DFT results

- 3C-CSi [F4̄3m], Mn on the C site, charge state +1, 2 unpaired electrons, off-site Mn resembling a vacancy-interstitial pair: PBEsol (partly with r²SCAN force constants) + T-matrix (remark: not checked against measurements; the defect's scattering is probably a little low; a charged defect's resonance can depend on the cell's size; leaves out scattering by the defect's spin or reorientation; from a small supercell, whose images affect the defect strongly) lowest resonance frequency in phonon scattering from the phase shifts, including broad resonances 3.5 THz